crystal	space group	case	method	remark	stretching force constant between N and B (the nearest B) [eV/Å²]	stretching force constant between N and As (the 2 nearest As) [eV/Å²]
cubic BAs	F-43m	interstitial N, charge +1	DFT (PBEsol)	from a small supercell, whose images affect the defect strongly; rough, as an atom is too loosely held to be harmonic; rough, as its distortion may be an artifact of one k-point	34.6	10.9